Crystal	Space group	System	Functional	Remark	Result
BaPt₂B₂C	I4/mmm, No. 139	-	LDA	-	density of states within about 0.2 eV of the Fermi level 0.163 states/eV per atom
W2Nb2CN3	Amm2	-	r²SCAN	-	density of states within about 0.2 eV of the Fermi level 0.263 states/eV per atom
Sn₂Si₃C₄Ge	P3m1, No. 156	-	LDA+SOC	-	density of states within about 0.2 eV of the Fermi level 0.105 states/eV per atom
Ti₄O₂PSe	P6̄m2, No. 187	-	LDA	-	density of states within about 0.2 eV of the Fermi level 0.659 states/eV per atom
NbMoSSe₃	P3m1, No. 156	-	TASK	-	density of states within about 0.2 eV of the Fermi level 0.423 states/eV per atom
MoRu₂Si	P4/mmm, No. 123	-	HSE06	-	density of states within about 0.2 eV of the Fermi level 0.398 states/eV per atom; mean Fermi velocity 7.048 10⁵ m/s
BaIrGe₃	I4mm, No. 107	-	vdW-DF-C09	-	density of states within about 0.2 eV of the Fermi level 0.362 states/eV per atom
In3GaBi4	I-42m	-	PBEsol	-	density of states within about 0.2 eV of the Fermi level 0.097 states/eV per atom; shear modulus (Hill average) 15.42 GPa; Young's modulus (Hill average) 40.65 GPa; elastic constant C11 50.96 GPa; elastic constant C12 30.43 GPa; elastic constant C13 30.51 GPa
ScMnCo4	F-43m	-	HSE06	-	density of states within about 0.2 eV of the Fermi level 0.355 states/eV per atom; spin polarisation near the Fermi level -3.68 %; largest spin moment on one atom 4.144 μB
CrIr3	Pm-3m	-	GW (G₀W₀@PBEsol)	-	density of states within about 0.2 eV of the Fermi level 0.704 states/eV per atom; spin polarisation near the Fermi level 56.84 %
AuCuSn	I4/mmm, No. 139	-	LDA	-	density of states within about 0.2 eV of the Fermi level 0.285 states/eV per atom
La2Pd2PBiO2	P4mm	-	PBEsol	-	density of states within about 0.2 eV of the Fermi level 0.485 states/eV per atom
HfNiCu	I4mm, No. 107	-	r²SCAN	-	density of states within about 0.2 eV of the Fermi level 0.361 states/eV per atom; mean Fermi velocity 5.093 10⁵ m/s
Rh₅Pt	P4/mmm, No. 123	cell parameters taken from Pd₅Pt	TPSS	-	density of states within about 0.2 eV of the Fermi level 1.590 states/eV per atom
Pt₄CuAl₃	P4/mmm, No. 123	cell parameters taken from Ni₄CuAl₃	r²SCAN+rVV10	-	density of states within about 0.2 eV of the Fermi level 0.316 states/eV per atom
Hf₂B	R3̄m, No. 166	-	HSE06	-	density of states within about 0.2 eV of the Fermi level 0.419 states/eV per atom
Ru₅Si	Cmmm, No. 65	-	optB88-vdW	-	density of states within about 0.2 eV of the Fermi level 1.031 states/eV per atom
LaPdAl	P6̄m2, No. 187	cell parameters taken from LaPdGa	BEEF-vdW	-	density of states within about 0.2 eV of the Fermi level 0.911 states/eV per atom; mean Fermi velocity 4.032 10⁵ m/s
Cd₂Sn₂SeTe₃	R3m, No. 160	cell parameters taken from Pb₂Sn₂SeTe₃	HSE06	doubtful: the cells may differ in a second way, such as a distortion that only some of them made, so their differences needn't come from the stated change	density of states within about 0.2 eV of the Fermi level 0.025 states/eV per atom
WRuIr2	Amm2	-	LDA	-	density of states within about 0.2 eV of the Fermi level 0.428 states/eV per atom
MgScInSi	Pmmm, No. 47	cell parameters taken from MgScInAl	OFR2	-	density of states within about 0.2 eV of the Fermi level 0.465 states/eV per atom; mean Fermi velocity 6.057 10⁵ m/s
Ti₃CN₂	P3̄m1, No. 164	-	LDA	-	density of states within about 0.2 eV of the Fermi level 0.366 states/eV per atom
Pd₄Se	P4̄2₁c, No. 114	biaxially strained by -3% in the (001) plane	r²SCAN	-	density of states within about 0.2 eV of the Fermi level 0.455 states/eV per atom; energy relative to the unstrained cell 11.24 meV/atom; mean in-plane stress, positive in tension -3.472 GPa
AgGeSb	F4̄3m, No. 216	cell parameters taken from AgSnSb	r²SCAN	-	density of states within about 0.2 eV of the Fermi level 0.261 states/eV per atom; mean Fermi velocity 5.361 10⁵ m/s